Simulation summary

PET-OMat-S+D3(BJ) (machine-learned potential) gives SnSSe (Ima2) (Ima2 order with 71% unlike pairs) a mean atomic volume of 30 Å3/atom.